Simulation summary

At the r2SCAN+rVV10//rev-vdW-DF2 level, the reaction N2O* → N2* + O* on Mo(110) precovered with 4.5 N(CH3)2 per nm² (1.12 nm² cell) (remark: the same calculation in rev-vdW-DF2 missed its lab check on clean surfaces' barriers; the barrier may be far too high, as the path may not begin at the reactant's lowest pose; the barrier may be far too high, as the top wasn't joined to the reactant; any barrier to entering the layer is left out; no saddle, as the path falls straight to the products) shows an energy of the proposed path's top relative to the gas-phase reactant of -2.33 eV.
According to optB88-vdW//rev-vdW-DF2, the reaction WCl6* → WCl5* + Cl* on Si-terminated tetragonal WSi2(112) precovered with 7.2 H per nm² (1.24 nm² cell) (remark: the same calculation in rev-vdW-DF2 missed its lab check on clean surfaces' barriers; the layer rearranges into a higher form than its reference, and a lower one may exist; any barrier to entering the layer is left out; no saddle, and the path may rise further) has an energy of the proposed path's top relative to the gas-phase reactant of -1.75 eV.
According to RPBE//rev-vdW-DF2, the surface reaction Ir(CH2CHCH2)(CO)3_ads → Ir(CH2CHCH)(CO)3_ads + H_ads on Ir(211) with 7.7 × 10¹⁴ cm⁻² of preadsorbed NH (supercell area of 1.82 nm²) (remark: the barrier may be far too high, as the path may not begin at the reactant's lowest pose; the barrier may be far too high, as the top wasn't joined to the reactant; no saddle, as the path falls straight to the products; further bonds break past the saddle) has an energy of the proposed path's top relative to the gas-phase reactant of 1.04 eV.
According to rev-vdW-DF2, the reaction Cu(hfac)2* → Cu(hfac)* + hfac* on Al/Cu-terminated θ-CuAl2(101) (hfac: hexafluoroacetylacetonate) (remark: this method missed its lab check; the program warned about an electronic state; it probably has a faster way to split; no saddle was found on the path; further bonds break past the saddle; the top lies below the separated reactants or products) has an energy of the proposed path's top relative to the gas-phase reactant of -3.88 eV.